Simulation summary

Crystal & Symmetry & Theory & Remark & Threshold energy for direct absorption of 1 per micrometer [eV] & Calculated onset energy in excess of the band gap E$_{g}$ [eV] & Threshold energy for direct absorption of 10 per micrometer [eV] & α at 589 nm (direct transitions only) [per μm] & η$_{max}$ of an ideal 0.5 μm thick solar cell (direct transitions only) [%] \\
\hline
I$_{3}$NaO$_{8}$ & P-4 & r²SCAN shifted to the HSE06 gap & - & 4.72 & 0.07 & 4.78 & 0.00 & 0.0 \\
NaPuW2O8 & I-4 & r²SCAN shifted to the HSE06 gap & - & 3.15 & 0.10 & 4.37 & 0.00 & 2.5 \\
C$_{10}$H$_{15}$NO$_{2}$S & P2$_{1}$ & r²SCAN+rVV10 shifted to the HSE06 gap & - & 4.30 & 0.01 & 4.69 & 0.00 & 0.0 \\
Ca$_{3}$MnO$_{6}$Zn & R-3c & r²SCAN+U shifted to the HSE06 gap & - & 4.37 & 0.11 & 4.59 & 0.00 & 0.0 \\
C$_{9}$H$_{6}$Br$_{3}$N & P-1 & r²SCAN+rVV10 shifted to the HSE06 gap & - & 3.91 & 0.10 & 3.98 & 0.00 & 0.1 \\
PdAs$_{2}$O$_{6}$ (palladium metaarsenate) & Pmna & r²SCAN shifted to the HSE06 gap & - & 3.94 & 0.22 & 5.65 & 0.00 & 0.1 \\
BaBi$_{2}$CoO$_{10}$P$_{2}$ & P2$_{1}$/c & r²SCAN+U shifted to the HSE06 gap & - & 4.34 & 0.22 & 5.32 & 0.00 & 0.0 \\
AcI$_{2}$LiO & P4/nmm & r²SCAN+rVV10 shifted to the HSE06 gap & - & 5.07 & 0.85 & 5.41 & 0.00 & 0.0 \\
Cl$_{9}$CsMn$_{3}$Rb$_{2}$ & R-3m & r²SCAN+U+rVV10 shifted to the HSE06 gap & - & 5.29 & 0.00 & 6.03 & 0.00 & 0.0 \\
Br$_{8}$FeK$_{3}$Rb$_{3}$ & C2/m & r²SCAN+U+rVV10 shifted to the HSE06 gap & - & 4.69 & 0.84 & 5.31 & 0.00 & 0.0 \\
NbF$_{5}$ (niobium pentafluoride) & Pnma & r²SCAN+rVV10 shifted to the HSE06 gap & - & 7.54 & 0.44 & 7.80 & 0.00 & 0.0 \\
Cd$_{2}$F$_{6}$Mg & P4$_{2}$/mnm & r²SCAN shifted to the HSE06 gap & - & 6.68 & 0.77 & 7.25 & 0.00 & 0.0 \\
Cl$_{6}$InLiMn & P4$_{2}$nm & r²SCAN+U shifted to the HSE06 gap & - & 4.20 & 0.20 & 4.88 & 0.00 & 0.0 \\
AcGdO$_{3}$ & Pnma & r²SCAN shifted to the HSE06 gap & - & 5.83 & 0.25 & 6.17 & 0.00 & 0.0 \\
Br$_{4}$HgLiNa & Imma & r²SCAN+rVV10 shifted to the HSE06 gap & - & 2.96 & 0.05 & 3.66 & 0.00 & 5.0 \\
FrLi2H3 & Cmcm & r²SCAN shifted to the HSE06 gap & - & 4.29 & 0.05 & 4.92 & 0.00 & 0.0 \\
Al$_{3}$BC$_{3}$ & P6$_{3}$cm & r²SCAN shifted to the HSE06 gap & - & 3.54 & 0.97 & 4.45 & 0.00 & 1.2 \\
C$_{16}$H$_{12}$Cl$_{2}$N$_{2}$S$_{3}$ & C2/c & r²SCAN+rVV10 shifted to the HSE06 gap & - & 3.81 & 0.06 & 3.85 & 0.00 & 0.2 \\
Br$_{6}$NpY & C2 & r²SCAN+rVV10 shifted to the HSE06 gap & - & 3.46 & 0.12 & 4.31 & 0.00 & 1.0 \\
Cl$_{2}$HoI & C2/m & r²SCAN+rVV10 shifted to the HSE06 gap & 4f levels left out & 4.75 & 0.29 & 4.84 & 0.00 & 0.0 \\
Ag$_{2}$CdCl$_{6}$Ge & R3 & r²SCAN+rVV10 shifted to the HSE06 gap & - & 3.90 & 0.26 & 4.15 & 0.00 & 0.1 \\
FH$_{2}$O$_{2}$Sm & P2$_{1}$/m & r²SCAN shifted to the HSE06 gap & 4f levels left out & 6.42 & 0.05 & 8.41 & 0.00 & 0.0 \\
INaO$_{6}$Pb$_{2}$ & P2$_{1}$/c & r²SCAN shifted to the HSE06 gap & - & 4.61 & 0.25 & 4.70 & 0.00 & 0.0 \\
C14H26CdN2O12 & P-1 & r²SCAN+rVV10 shifted to the HSE06 gap & - & 4.18 & 0.00 & 4.53 & 0.00 & 0.0 \\
SrSiO3 & R-3c & r²SCAN shifted to the HSE06 gap & - & 7.00 & 0.81 & 7.69 & 0.00 & 0.0 \\
LiCoPaO4 & #74 & r²SCAN+U shifted to the HSE06 gap & - & 4.52 & 0.14 & 4.81 & 0.00 & 0.0 \\
Cs2MgSnS4 & I-4 & r²SCAN+rVV10 shifted to the HSE06 gap & - & 3.67 & 0.03 & 4.03 & 0.00 & 0.6 \\
C2H6BaN8O4 & C2/c & r²SCAN+rVV10 shifted to the HSE06 gap & - & 5.22 & 0.06 & 5.34 & 0.00 & 0.0 \\
Ba$_{2}$BiO$_{11}$PV$_{2}$ & P2$_{1}$/c & r²SCAN shifted to the HSE06 gap & - & 4.62 & 0.07 & 4.74 & 0.00 & 0.0 \\
LaHAt2 & P63/mmc & r²SCAN+rVV10 shifted to the HSE06 gap & - & 3.65 & 0.14 & 3.89 & 0.00 & 0.7 \\
Ag3NbCl2F6 & C2/m & r²SCAN shifted to the HSE06 gap & - & 3.63 & 0.13 & 3.77 & 0.00 & 0.8 \\
AcNa$_{2}$NpO$_{6}$ & P2$_{1}$/c & r²SCAN shifted to the HSE06 gap & - & 3.22 & 0.10 & 4.18 & 0.00 & 1.6 \\